Task: estimate the r²SCAN result for SrLaAl6 (Amm2).
Answer: heat of formation -0.4 eV atom⁻¹